First-principles data

aqueous-phase H2O2 oxidation of the Si(SiH3)(OH)2-SiH3 cluster model of Si at its Si-Si bond, 4 further explicit waters, etchant at 1 mol/L, multistep oxidation by ωB97M-V/SMD//B3LYP-D4 (remark: this method missed its lab check; in ωB97M-V/SMD it lies below a neighboring minimum, so is no barrier from that side) => Gibbs free energy difference ΔG at 25 °C of transition state 1 (Si-O formation accompanied by H transfer) with respect to the sum of the isolated reactants 66.7 kJ/mol